Simulation summary

Q: What does DFT (PBEsol) give for a (111)-oriented Sn7GaV14Nb10H2 surface in Cmmm?
A: The specific surface energy is 2.07 J m⁻².

Q: What does r2SCAN+U give for RuNi2Li3O6 in Fddd?
A: The formation energy from the elements is -1.67 eV/atom.